DFT-PBEsol run on Ni at the Σ5 (210)[001] symmetric tilt boundary in body-centred cubic Mo, areal solute density 1.13 atoms/nm² (remark: the same calculation in r2SCAN missed its lab check) finished: segregation energy from its most stable site in bulk Mo (negative if bound) (most stable site) = -1.49 eV